Computed values

* Lu3 Pd5 (Cmcm, No. 63): DFT-r2SCAN formation energy from the elements -1.0 eV per atom
* Al4 Np1 (Imma, No. 74): DFT-r2SCAN formation energy from the elements -0.3 eV per atom